Computed values

When the reaction Mo(CH2CHCH2)3* → Mo(CH2CHCH2)2* + CH2CHCH2* on Mo(110) is calculated with rev-vdW-DF2, the dTS(Mo-C), breaking bond is 2.65 Å, the ν‡ (magnitude of the imaginary frequency, fixed slab) is 86 1/cm, the Q_ads^TS (Bader, net) is -2.26 e and the ΔE_ZPE‡ for the forward reaction is -0.04 eV.